{"formula": "Mg4Ti2SiGeN8", "sg": "Pm", "xc": "DD-RSH-CAM", "theoretical band gap [eV]": 4.7}
{"formula": "Li2AgVS3Se", "sg": "Cm", "xc": "HSEsol", "theoretical band gap [eV]": 2.2}
{"formula": "AsSeCl", "sg": "P63mc", "case": "nanosheet, 2-layer", "xc": "r²SCAN+D4", "theoretical band gap [eV]": 0.6}
{"formula": "TlAt(001) surface", "sg": "Fm-3m", "case": "thickness t = 3.5 Å", "xc": "DFT (LDA)", "theoretical band gap [eV]": 2.1}
{"formula": "SrMgPd(100) surface", "sg": "Pnma", "case": "thickness t = 7.5 Å", "xc": "optB88-vdW", "theoretical band gap [eV]": 0.0}
{"formula": "NbW2S3TeSe2", "sg": "Cm", "xc": "HSE06+D3(BJ)", "theoretical band gap [eV]": 0.0}
{"formula": "CuIn2AsS2", "sg": "I-4m2", "xc": "DFT (r2SCAN)", "theoretical band gap [eV]": 0.0}
{"formula": "Zr2Sn", "case": "slab cut parallel to the (100) plane, around 8 angstroms thick, outermost tin swapped out for germanium", "xc": "hybrid DFT (HSE06)", "theoretical band gap [eV]": 0.0}